Calculated properties

Compound; Space group; Case; Theory; Remark; Total energy relative to the ferromagnetically initialized calculation [meV per Mn atom]
Mn2P; P-62m; NSP calculation; WC; doubtful: it includes the strain energy of another functional's geometry; 81.52